Calculated properties

Crystal; Case; Method; Remark; Defect effective U parameter centered on charge state 0 [eV]
interstitial H near the interface of SiO2 on 4H-SiC(1-100); 1.8 Å into the amorphous SiO2 from interface 2, bonded to 1 O at charge +1, bonded to 1 O at charge -1; TASK; "one site in one model; involves a charge that breaks a bond of the interface's own; the H stays a proton, with its electrons on the stack's own atoms; the same calculation in HSE06 missed its lab check"; 0.88